DFT results

r2SCAN with independent particles and HSE06's gap, where absorption reaches 1 per μm predicts that Br4Hg2O5Sb4 [#14] has a photon energy at α = 1 × 10⁴ cm⁻¹ of 3.43 eV.
r2SCAN+rVV10 with independent particles and HSE06's gap, where absorption reaches 1 per μm predicts that Be4I16KNa7 [#6] (gap: HSE06, wavelength: 589, thickness: 500) has a photon energy at α = 1 × 10⁴ cm⁻¹ of 5.16 eV.
r2SCAN+rVV10 with independent particles and HSE06's gap, where absorption reaches 1 per μm gives CuGaK2P2 [#72] (remark: 0.97 eV above the gap) a photon energy at α = 1 × 10⁴ cm⁻¹ of 1.97 eV.
r2SCAN with independent particles and HSE06's gap, where absorption reaches 1 per μm gives AsBLi2O4 [#9] (gap: HSE06, wavelength: 589, thickness: 500) (remark: by direct transitions alone, 0.13 eV above the indirect gap) a photon energy at α = 1 × 10⁴ cm⁻¹ of 5.79 eV.